Computed values

bare amorphous Al2O3, B atom (in BCl2; bonded to 2 Cl, and to 2 O of the surface) of reacted BCl3 (split into BCl2 (on Al and O) and Cl (on Al)), coverage 0.90 per nm² by HSE06 ΔSCF on r2SCAN+rVV10 geometries (remark: its lab check passed, but had no case like this; one small patch, and a learned potential made the glass; other products may be lower) -> B 1s core-level binding energy (CLBE, from the surface's pre-adsorption vacuum level, aligned to one measured peak) 199.21 eV